## Co8Li7C32O32I in #160
DFT (r2SCAN) results
magnetic moment: 0.0 μB/atom

## Ti2(OH)2C in #166, (0001)-oriented surface
r2SCAN+D4 results
surface energy: 0.3 J m-2

## ZnGe2I6 in #164
r2SCAN+rVV10 results
heat of formation: -0.4 eV/atom

## Co2LaNaO5 in #11, non-spin-polarized
r2SCAN+U results
density: 5.91 g/cc

## ZrHf2O6 in #29
DFT (r2SCAN) results
remark: without LO-TO splitting
highest optical phonon frequency at Γ: 736 cm-1

## FeCsGe2O6 in #88
r2SCAN+U results
heat of formation: -1.9 eV/atom

## Zr15Ba4N20 in #2
DFT (r2SCAN) results
heat of formation: -1.7 eV/atom

## Cr3V6H in #1, non-spin-polarized
DFT (r2SCAN) results
calculated Eg: 0.0 eV

## ordered BeGeAs0.5P1.5 in #7, (010)-oriented surface
the study of adsorption in HSE06+D4 (starting from r2SCAN's structures) results
HSE06-D4 adsorption energy of CO: -0.82 eV

## MoSiN3H in R3m
r2SCAN+D4 results
volume: 10 Å^3/atom

## NaCl-type MgSe
G0W0 from r2SCAN (with r2SCAN's spin-orbit coupling added) results
calculated spin-orbit-corrected G0W0 minimum direct gap: 4.16 eV
calculated difference between the direct and fundamental band gaps (G0W0+SOC): 0.76 eV

## L21 TiRu2Ge
hybrid DFT (HSE06) results
calculated lowest direct bandgap: 0.91 eV
calculated energy gap including spin-orbit interaction: 0.68 eV